formula, space group, system, functional, remark, result
alpha-quartz SiO2, P3221, "C on Si's site next to a vacancy of O, net spin 1 μB at charge +1 and 0 μB at charge 0, in a metastable form at charge 0", HISS, "one charge is never the lowest (negative U); one vibration describes it poorly; such barriers missed their lab check, and real ones can be far lower", "Marcus hole-capture barrier, q = 0 0.02 eV"
"aqueous conversion of [CeO(C2H5NO2)(H2O)5]²⁺ (pentagonal bipyramidal, singlet, ligand bound by 1 carboxyl O, protonated at amine N) to [Ce(C2H5NO2)(OH)2(H2O)4]²⁺ (dodecahedral, singlet, ligand bound by 2 carboxyl O, protonated at amine N)", -, "balanced by liquid water; ligand, in any protonation state: glycinate", PBE0-D3(BJ)/SMD//B3LYP-D4 with no outer waters, not checked against measurements, ΔG°(25 °C) 12.0 kJ/mol
lutetium monosilicide (LuSi), Cmcm, native Lu interstitial (Luᵢ), DFT-r2SCAN, not checked against measurements; its lowest form is Lu on Si's site plus Si interstitial, "binding energy Eb (Lu on Si's site and Si interstitial, positive means attraction) 1.40 eV"
amorphous Ga-Zn-O with Ga:Zn = 5:1, -, "12 O atoms (those within 4 Å of the defect) at an O vacancy (charge +2; the missing O was bonded to 3 Ga; nearest metals Ga at 1.7 Å, Ga at 2.4 Å, Ga at 2.7 Å, Ga at 2.9 Å and Ga at 3.2 Å)", DFT-r2SCAN, "not checked against measurements; a learned potential made the glass; without the cell's charged background, about 0.2 eV higher per unit of positive charge", "mean O 1s ΔBE (initial state, same atoms, defective minus defect-free) 0.32 eV"
zinc-blende SiGe, F-43m, "Re on Si's site, an ordered alloy, in its lowest form at each charge", DD-r2SCAN, not checked against measurements, "elastic dipole P at charge -1, Fermi level at the valence band maximum, with Pij = P δij (positive for expansion of the host) 1.6 eV"
titanium monosilicide (TiSi), Pnma, Ca atom occupying a Si lattice site (Ca_Si), RPBE on r2SCAN geometries, not checked against measurements, solution energy of Ca relative to bulk Ca and bulk Si 4.96 eV
germanium (Ge), -, "substitutional Cd dopant (Cd_Ge), at the measured lattice, charge -1, spin 1/2, about Cs symmetry, nucleus: Ge with 3 Ge at 2.42 to 2.43 Å and 1 Cd at 2.51 Å, 4.15 Å from the atom with the most spin", DFT-HSE06, probably depends on the cell's size; sensitive to the k-mesh, atomic spin population (Voronoi partitioning) 0.004 electrons; s-orbital spin population in the atom's PAW sphere -0.001 electrons; Np↑ − Np↓ in the atom's PAW sphere 0.001 electrons; d-orbital spin population in the atom's PAW sphere 0.002 electrons
"initially bare GaN(10-10), after adsorbing 18.3 H per nm²", -, "reaction 1/2 H2(g) → H(surface), 0.99 nm² cell", RPA@PBEsol//r2SCAN+rVV10, "not checked against measurements; a rebuilt layer, which a real surface needn't reach", average reaction energy from zero to this coverage -0.48 eV
"MoSi₂(101̄1) surface reaction MoBr₂* → MoBr* + Br* (hexagonal crystal structure, Si-terminated slab)", -, -, r2SCAN+rVV10//rev-vdW-DF2, the same calculation in rev-vdW-DF2 missed its lab check, activation barrier relative to the adsorbed reactant 0.44 eV
PbZrO3, Pbam, Mn on Zr's site, r2SCAN with HSE06 band edges, a further charge may be stable; this method missed its lab check, lowest charge state that is stable -2 e
Bi-doped Σ19(331)[11̄0] symmetric tilt GB of fcc Cu, -, areal solute density 1/1.11 nm⁻², DFT-r2SCAN, this method missed its lab check, solute segregation energy to the lowest-energy site from a substitutional site in bulk Cu (negative if bound) -0.94 eV
the gas-phase ligand exchange TiH2I2 + SiH4 → TiH3I + SiH3I, -, -, ωB97X-D3(BJ), -, "R_Ti–I (reacting bond in reactant 1) 2.50 angstrom; Ti-I Mayer BO (reacting bond, reactant 1) 1.24; Hirshfeld charge of Ti in the first reactant 0.34 e; d(Si–H) of the reacting bond in the second reactant 1.48 angstrom; Mayer bond order of the reacting Si-H bond in the second reactant 0.96; Hirshfeld partial charge on the Si atom of the second reactant 0.29 e"
glassy LaAlO₃, -, "reaction Al-O + H2 → Al-H + H-O of one molecule with one Al-O bond, minimum over the sampled bonds of this type", rev-vdW-DF2 on r2SCAN+rVV10 geometries, the same calculation in r2SCAN+rVV10 missed its lab check on reaction energies; a learned potential made the glass; the search is unsure in glasses with a metal; the attacked bond doesn't fully break, "energy of reaction from the separated gas molecule and glass, negative when energetically favored 0.03 eV"
amorphous Ga-Zn oxide (Ga:Zn = 1:2), -, "O atom (bonded to 4 Zn; 3.93 Å from the defect) at an O vacancy (charge +2; the missing O was bonded to 1 Ga and 3 Zn; nearest metals Zn at 2.3 Å, Zn at 2.8 Å, Zn at 3.3 Å, Zn at 3.3 Å and Zn at 3.6 Å)", LAK on r2SCAN geometries, such values missed their lab check; a learned potential made the glass; includes a lasting rearrangement of the glass, ¹⁷O quadrupolar coupling constant C_Q 3.68 MHz
MoO2(acac)2 adsorbed on Mo(321) precovered with 5.4 CH3 per nm², -, "1.67 nm² cell, acac: acetylacetonate", rev-vdW-DF2, "the layer rearranges into a higher form than its reference, and a lower one may exist; the search may have missed a lower arrangement of the layer", q_ads (Bader) -3.36 e; adsorption-induced work function change -0.12 eV; highest harmonic wavenumber of the adsorbate 3097 1/cm
O_i near the a-HfO₂/a-SiO₂ interface, -, "within the a-HfO₂ film, 2.1 Å away from interface no. 2, (1 Hf, 1 Si)-coordinated at net charge 0, (2 Hf, 1 Si)-coordinated at net charge -2", DFT-HSE06, one site in one model; shallow levels aren't counted; the defect moves or rebonds away from this site; its depth differs with its charge, stable charge state at the VBM of amorphous HfO₂ 0.00 e; stable defect charge for the Fermi level at the bottom of the conduction band of amorphous HfO₂ -2 e